## NH3 adsorbed on Si(111), with one H on each top Si atom, coverage 0.87 per nm², intact
ωB97M-V//r2SCAN+rVV10 results
remark: not checked against measurements
adsorption energy (negative if bound): -0.17 eV